Computed values

* a single P adatom on bare MgO(100): rev-vdW-DF2 (remark: not checked against measurements) adatom adsorption energy, E_ads = E(slab+atom) − E(slab) − E(atom) -1.278 eV
* amorphous phase of InGaZnO4 (3 K/ps quench), Zn atom (neighbours O at 1.97, 2.03 and 2.05 Å; H at 1.62 Å; nearest metal Zn at 2.77 Å; 1.62 Å from the defect) at an O vacancy with one H 2.2 Å away (charge -1; as H on metal; the missing O was bonded to 2 Ga and 1 Zn; the metals nearest to the vacant site are Ga at 1.6 Å, Ga at 1.6 Å, Zn at 2.1 Å, Ga at 3.2 Å and Zn at 3.4 Å): LAK ΔSCF on r²SCAN geometries (remark: not checked against measurements; a learned potential made the glass; metals trap two of the electrons, and in HSE06 such forms are almost never as stable as charge +1; without the cell's charged background, about 0.2 eV higher per unit of positive charge) Zn 2p binding energy relative to the average for zinc in the defect-free film 0.13 eV
* the reaction CH2CCH* → CHCCH* + H* on N/Ti-terminated TiN(100): rev-vdW-DF2 transition-state C–H bond length for the bond being broken 1.47 angstrom, abs(ν_imag) at the TS, rigid slab 1265 1/cm, net QTAIM charge on the adsorbate in the transition state -0.63 e, ΔE_ZPE‡ for the forward reaction -0.16 eV
* single Mn atom adsorbed at the B step edge (triangular microfacet) of Re(0001): transition-state theory on r²SCAN+rVV10 (remark: this method missed its lab check on barriers) hop-over (roll-over) step-descent rate per path at 25 °C 73000 s⁻¹, hop-over (roll-over) step-descent rate per path at 100 °C 2.1e+06 s⁻¹, hop-over (roll-over) step-descent rate per path at 250 °C 9.6e+07 s⁻¹, hop-over (roll-over) step-descent rate per path at 400 °C 8e+08 s⁻¹
* AlN, Mg_{Al}–Ge_{Al} pair, charge -1, spin 1/2, about C1 symmetry, nucleus: Al with 4 N at 1.83 to 1.91 Å, 3.21 Å from the atom with the most spin: r²SCAN on HSE06 geometries (remark: this charge is never the stable one; rough, as it's sensitive to the k-mesh; the isotropic part lacks core polarization) isotropic component of the aluminum-27 hyperfine interaction 13.3 MHz, ²⁷Al anisotropic hyperfine constant b (A∥ = a + 2b) 1.40 MHz
* aqueous HF + HCl etch step that breaks the Si-O bond of the SiO2 model cluster Si(OSiH3)3-OSiH3, 3 extra explicit H2O, [preassociated etchant] = 1 M, associative mechanism: PBE0-D3(BJ)/SMD//B3LYP-D4 (remark: this method missed its lab check) maximum Gibbs energy rise from the reactants or any minimum to a later transition state at 25 °C 77.6 kJ/mol, log₁₀(k_TST/s⁻¹) per bond (25 °C, [preassociated etchant] = 1 M) -0.8
* a single In adatom on bare Si(100), with buckled dimers (p(2×2)): r²SCAN+rVV10 (remark: may depend on the cell and k-mesh) d_min(adatom–Si) at the saddle point of the lowest-energy hopping path 2.90 angstrom, zTS − z_top(clean) for the lowest-barrier hop 0.86 angstrom, q_Bader(TS), lowest-barrier hop 0.53 e, abs(μ_spin) on the adatom (Hirshfeld, easiest-hop saddle) 0.00 μB
* cubic OsAl (space group Pm-3m), free-standing 0.96 nm diameter [111] nanowire, wire stoichiometry Al14Os14, 28 atoms in the 1D unit cell, temperature 300 K, axial current flow: r²SCAN (remark: not checked against measurements; magnetic here, unlike the bulk, perhaps spuriously; functionals differ widely on its moments) ballistic conductance at -0.2 eV relative to the Fermi level 5.90 G₀, ballistic conductance at -0.1 eV relative to the Fermi level 6.50 G₀, ballistic conductance at +0.1 eV relative to the Fermi level 6.52 G₀, ballistic conductance at +0.2 eV relative to the Fermi level 5.39 G₀
* gaseous Nb(NH2)2, name: diamidoniobium: binary-encounter-Bethe (BEB) theory on G0W0 levels//ωB97X-D3(BJ) (remark: not checked against measurements) total electron-impact ionization cross section at the peak 12.9 Å², electron energy at the peak of the ionisation cross section 66 eV
* Gd-doped wurtzite GaN with Gd on 33.3% of cation sites, (0001) layer under equibiaxial strain of -1%, one Ga32Gd16N48 special quasi-random cell, domain-wall-free polarity inversion through the h-BN-like layered structure: GGA-PBEsol spontaneous polarisation along c, taken as half the switched charge 112.5 μC/cm²
* amorphous multicomponent oxide with In, Ga and Zn cations in a mole ratio of 2:1:3, O atom (bonded to 2 In and 2 Zn; 3.97 Å from the defect) at interstitial H (charge -1; as H on metal; nearest metals Zn at 1.6 Å, Zn at 1.7 Å, Ga at 2.5 Å, Zn at 2.5 Å and Ga at 3.0 Å): r²SCAN (remark: not checked against measurements; a learned potential made the glass; usually not the lowest form at this charge; without the cell's charged background, about 0.2 eV higher per unit of positive charge; with the core hole its sign may differ) initial-state O 1s core-level shift (CLS) from the mean O binding energy in the defect-free film 0.03 eV, O 1s binding energy shift in the initial-state approximation, relative to the same atom without the defect 0.32 eV
* hexagonal SiC (space group P6_3mc), 6H, tensile loading ∥ [10-10], uniaxial stress state: GGA-PBEsol (remark: the same calculation in r2SCAN missed its lab check) ideal tensile strength (first maximum of the true stress) 52.2 GPa
* a bilayer of α-In2Se3-type In2Te3 (fourfold side down) on α-In2Se3-type In2Te3 (fourfold side up) in AcBbA CbBaC stacking, sites lettered from the bottom, anions in capitals: optB86b-vdW (remark: not checked against measurements) interlayer shear mode (SM) frequency for rigid layers 12.7 1/cm, rigid-layer LBM frequency 17.5 1/cm
* C_O defect near the interface between amorphous HfO2 and the amorphous In2O3 beneath it, 2.3 Å into the a-In2O3 from interface 1: TASK (remark: one site in one model; one charge is only metastable; includes a wider rearrangement of the stack; an unsure charge correction; the same calculation in HSE06 missed its lab check) Fermi level above the amorphous In2O3 VBM at which charge states +6 and +4 have equal formation energy 2.83 eV
* excess helium atom in a-Ti35Si22N43, averaged over supercells, no ZPE correction: r²SCAN (remark: not checked against measurements; the glass itself settled at a site, which makes this unsure; a most stable site has a host atom moved to another place, and a lower one may have been missed; a lowest site has an imaginary mode, so a lower one may exist; a learned potential made the glass) solution energy at the most stable site per atom, from He gas 0.42 eV
* single PtSe2 sheet on a polar monolayer Al2Se3 substrate of the α-In2Se3 structure type, PtSe2 (1×1) on the four-coordinate face of the polar monolayer (1×1), the latter strained to match and polarized toward the interface: HSE06 on r²SCAN+rVV10 geometries (remark: not checked against measurements) E_VBM(PtSe2) − E_VBM(polar layer) -1.017 eV, valence band maximum of PtSe2 relative to the vacuum level below the polar layer -7.977 eV, vacuum-aligned CBM of PtSe2 (vacuum reference below the polar layer) -6.022 eV
* gas-phase ion-pair formation e⁻ + Sn(vinyl)3 → Sn(vinyl)2⁺ + C2H3⁻ + e⁻: CCSD(T)//ωB97X-D3(BJ) (remark: not checked against measurements) minimum energy thermochemically required for the reaction at 0 K 9.04 eV
* SiO2(101) (α-cristobalite, 4.9 single silanols/nm²), reaction O-Zr(NEtMe)(OH)2* + H2O → O-Zr(OH)3* + HNEtMe (co-reactant's ligand exchange; following O-H* + Zr(NEtMe)4 → O-Zr(NEtMe)3* + HNEtMe and then O-Zr(NEtMe)3* + H2O → O-Zr(NEtMe)2(OH)* + HNEtMe and then O-Zr(NEtMe)2(OH)* + H2O → O-Zr(NEtMe)(OH)2* + HNEtMe; the grafted Zr is bonded to one O and one OH of the surface), lateral cell size 1.63 nm²: r²SCAN+rVV10 zero-point energy correction to the activation barrier from the adsorbed state -0.07 eV, ΔZPE (separated reactants → transition state) 0.01 eV, ZPE contribution to the adsorption energy of the intact reactant 0.09 eV, zero-point vibrational energy (ZPVE) correction to the energy of reaction, from separated reactants to separated products 0.07 eV
* gaseous InCl(PH3), name: chloro(phosphine)indium: binary-encounter-Bethe (BEB) theory on G0W0 levels//ωB97X-D3(BJ) (remark: not checked against measurements) kiz (Maxwellian, Te = 2 eV) 6.3e-16 m³/s, kiz (Maxwellian, Te = 3 eV) 4.5e-15 m³/s, kiz (Maxwellian, Te = 5 eV) 2.5e-14 m³/s, kiz (Maxwellian, Te = 10 eV) 1.1e-13 m³/s
* tetragonal CuAl2 (space group I4/mcm), Mn-H pair (Mn on Cu's site and interstitial H), θ phase, 96-atom host supercell: RPBE on rescaled r²SCAN geometries (remark: not checked against measurements; the functionals find different magnetic states; only an order of magnitude, with no vibrational entropy) log10 of the equilibrium association constant K = [XY]/([X][Y]) in dilute solution at 100 °C (pair and free-solute concentrations per host atom) 2.8, log10 of the equilibrium association constant K = [XY]/([X][Y]) in dilute solution at 400 °C (pair and free-solute concentrations per host atom) 2.2
* wurtzite AlN with Ca on 16.7% of the cation sites and Ti on 16.7% of the cation sites, (0001) film at -1% biaxial strain, one quasi-random Al32Ca8Ti8N48 cell, lowest unconstrained path found for polarization reversal in 48 formula units: HSE06 on r²SCAN+rVV10 geometries (remark: not checked against measurements) polarization reversal barrier 53.4 meV per formula unit
* F loss from adsorbed RhF6 to give RhF5* and F* on the Al/Rh termination of RhAl(110) in the presence of preadsorbed Rh (15.8 atoms nm⁻²), lateral cell area: 1.01 nm²: rev-vdW-DF2 (remark: this method missed its lab check on clean surfaces' barriers; the surface itself rearranges; the program warned about an electronic state) activation barrier relative to the adsorbed reactant 0.30 eV
* GaN, N_{i}–Al_{Ga} pair, lowest-energy configuration for each charge state: r²SCAN (remark: not checked against measurements) relaxation volume ΔV_rel of the -1 charge state, Fermi energy at the valence band edge 9.3 Å3, relaxation volume in charge state -1 with the Fermi level at the conduction band minimum 3.6 Å3, ∂E^f/∂ε_biax, (001) plane, tensile ε > 0, q = -1, EF = VBM -233 meV/%, strain derivative of the defect formation energy for uniaxial stress along [100] (tensile strain positive), charge state -1, EF at the VBM, minimum over defect orientations -116 meV/%, maximum strain derivative of the defect formation energy over orientations, uniaxial tension along [100], charge state -1, Fermi level at the VBM -23 meV/%
* V-doped InGaZnO4 (R3m, 11.1% of Zn sites substituted, 1.4×10²¹ cm⁻³), host crystal with unmixed Ga and Zn layers at its undoped r2SCAN lattice constants, regularly spaced neutral dopants, without spin-orbit effects: LAK on r²SCAN geometries (remark: the same calculation in HSE06 missed its lab check) calculated energy gap change of the dopant-free host with an equal number of excess electrons in a homogeneous neutralizing background 0.017 eV, increase in the absorption threshold energy on adding the same number of electrons to the undoped host in jellium 1.343 eV, m*_opt (undoped host + jellium, same electron concentration) 0.465 m_e, unscreened plasma frequency of the undoped host with the same number of electrons in a jellium background 2.01 eV